Formula; System; Theory; Result
rutile germanium dioxide; substitutional strontium impurity at the germanium site; DD-RSH-CAM; "d_min(Sr–O), q = 0 2.19 Å; Sr displacement from the ideal lattice site, charge state 0 0.34 Å; d_min(Sr–O), q = -1 2.17 Å; Sr displacement from the ideal lattice site, charge state -1 0.31 Å; d_min(Sr–O), q = -2 2.18 Å; Sr displacement from the ideal lattice site, charge state -2 0.20 Å"
normal spinel magnesium aluminate; substitutional strontium impurity at the magnesium site; r2SCAN; "d_min(Sr–O), q = +1 2.18 Å; Sr displacement from the ideal lattice site, charge state +1 0.12 Å"